| Crystal | Symmetry | Case | Theory | Remark | Result |
|---|---|---|---|---|---|
| fcc Ar | Fm-3m | at 2 GPa | rVV10 | - | V/N 28 Å^3/atom |
| chalcopyrite CdSiAs2 | I-42d | (100)-plane biaxial strain: -2.25% | PBEsol | - | V/N 23 Å^3/atom |
| TiTaNiGa5 | P4/mmm | on the lattice of TiTaNiAl5 | r2SCAN | - | average nearest-neighbour interatomic distance 2.681 angstrom; average Ga-site bond length (12 nearest neighbors) 2.797 angstrom |
| Mg3VIr4 | R-3m | - | SCAN | doubtful: it includes the strain energy of another functional's geometry | ΔHf -0.6 eV atom⁻¹ |
| CdZnSnO4 | P2/m | - | HLE16 | - | CBM effective mass 0.26 m_e |
| Y2GeC | P6_3/mmc | - | SevenNet-l3i5 (machine-learned potential) | - | V/N 21 Å^3/atom |
| V3Rh2 | C2/c | - | optPBE-vdW | doubtful: it includes the strain energy of another functional's geometry | ΔHf -0.2 eV atom⁻¹ |
| CoNiB | Aem2 | - | PET-OMat-S (machine-learned potential) | - | isotropic shear modulus μ (Hill approximation) 106.3 GPa; isotropic Young's modulus in the Voigt–Reuss–Hill (VRH) scheme 280.6 GPa; ν (Hill average) 0.320; aggregate compressional wave velocity VP 6.995 km/s; speed of sound (shear waves, polycrystal) 3.602 km/s; Debye temperature (elastic) 584.4 K |